Formula, Space group, System, Theory, Remark, Result
CsCl-type RuSi, Pm-3m, -3% axial strain in the [110] direction, DFT-PBE, -, density of states within about 0.2 eV of the Fermi energy 0.122 states/eV per atom; energy difference ΔE with respect to the unstrained lattice 7.929 meV atom⁻¹; uniaxial stress (tension positive) -7.411 GPa
PdNi, P-6m2, in the unit cell of NiCu, DFT-PBEsol, -, density of states within about 0.2 eV of the Fermi energy 1.597 states/eV per atom; average Fermi velocity 2.659 10⁵ m/s; spin polarisation near the Fermi level -71.24 %; largest on-site spin moment 0.711 μB; isotropically averaged Drude plasma energy 7.339 eV; ω_p (basal plane) 7.499 eV
Al2Cu, I4/mmm, -, PBE+SOC, -, density of states within about 0.2 eV of the Fermi energy 0.383 states/eV per atom
Ti5C2N3, R-3m, -, DFT-PBE, -, density of states within about 0.2 eV of the Fermi energy 0.289 states/eV per atom
Ba2TaRuO6, P4/mmm, -1% uniaxial strain along [100], DFT-PBEsol, -, density of states within about 0.2 eV of the Fermi energy 0.353 states/eV per atom; spin polarisation near the Fermi level -14.39 %; largest on-site spin moment 0.407 μB; energy difference ΔE with respect to the unstrained lattice 1.271 meV atom⁻¹; uniaxial stress (tension positive) -2.866 GPa
PdNiGe2, Pmn21, "+2.25% biaxial strain in the (001) plane, other dimensions held", DFT-PBEsol, -, density of states within about 0.2 eV of the Fermi energy 0.315 states/eV per atom; energy difference ΔE with respect to the unstrained lattice 13.62 meV atom⁻¹; ⟨σ_∥⟩ (tension positive) 6.682 GPa
PbTiBa2O6, P4/mmm, -, DFT-PBEsol, doubtful, density of states within about 0.2 eV of the Fermi energy 0.035 states/eV per atom
ZnMg, Pm-3m, under an applied pressure of 7.5 GPa, AM05, -, density of states within about 0.2 eV of the Fermi energy 0.294 states/eV per atom; average Fermi velocity 12.63 10⁵ m/s
Sn4Pt, Ccce, "under biaxial strain of +1.5% in the (001) plane, other dimensions fixed", DFT-r2SCAN, -, density of states within about 0.2 eV of the Fermi energy 0.315 states/eV per atom; ⟨σ_∥⟩ (tension positive) 2.221 GPa
Ti2LaCsS6, P-6m2, -, DFT-PBEsol, -, density of states within about 0.2 eV of the Fermi energy 0.284 states/eV per atom
Nb3Ta2C5, Immm, in the unit cell of Ta2Nb3N5, LAK, doubtful, density of states within about 0.2 eV of the Fermi energy 0.303 states/eV per atom
CaY2CrO6, R-3, -2% biaxial strain in the (0001) plane, DFT-PBEsol, -, density of states within about 0.2 eV of the Fermi energy 0.559 states/eV per atom; spin polarisation near the Fermi level 100 %; largest on-site spin moment 1.848 μB; energy difference ΔE with respect to the unstrained lattice 11.65 meV atom⁻¹; ⟨σ_∥⟩ (tension positive) -7.439 GPa